First-principles data

compound, space group, system, functional, remark, result
SrHfB₂C₂, P-3m1, "point defect O_C, on 1 of 8 sublattice sites", DFT-PBEsol, -, DOS near E_F (about ±0.4 eV) 0.220 states/eV per atom
Sr₂MnBiO₆, C2/m, -, TASK, -, theoretical energy band gap 0.00 eV
MoCr₈, -, "slab model of the (101) surface, approximately 8 Å thick, {310} in cubic notation, with vanadium replacing the outermost chromium", DFT-PBEsol, -, DOS near E_F (about ±0.2 eV) 0.899 states/eV per atom
Pb3ZnSTe3, Amm2, -, DFT-r2SCAN, -, volume per atom 32.3 Å3/atom
Ca2Pt7CuP3, I-4m2, "neutral Pt vacancy (site 3 of 4), 26-atom cell", r²SCAN+SOC, -, DOS near E_F (about ±0.4 eV) 0.411 states/eV per atom
double hexagonal close-packed iron(I) hydride, -, "(11-20) slab, 6.5 Å slab", DFT-PBEsol, -, surface energy per unit area 2.39 J m⁻²
SbS₂, C2/m, -, HSE06+D3, -, volume per atom 24.3 Å3/atom
Ca2Al2Se5, P-3m1, "neutral Ca vacancy, 36-atom cell", r²SCAN+D3(BJ), -, mean outward displacement of first-shell atoms from the defect site -0.079 Å; maximum host-atom displacement 0.193 Å
Ru₄NiAl₂Ge₃, Cm, -, r²SCAN+rVV10, doubtful: it includes the strain energy of another functional's geometry, Ru₄NiGe₅–Ru₄NiAl₅ mixing energy (C2/m endmembers as reference) -48.44 meV/atom
LuCuIn, P31m, "point defect Sc_Lu, on 1 of 9 sublattice sites", DFT-r2SCAN, -, a 7.382 Å; c-axis lattice parameter 3.746 Å; average distance from the dopant site to its 11 nearest neighbors 3.040 Å; change in cell volume per atom -0.780 %
CrRu₂, C2/m, "(100) slab, 9.3 Å slab", HSEsol, -, theoretical energy band gap 0.00 eV
MgV5Ru6, Immm, -, DFT-HSE06, doubtful: it includes the strain energy of another functional's geometry, E_f -0.41 eV atom⁻¹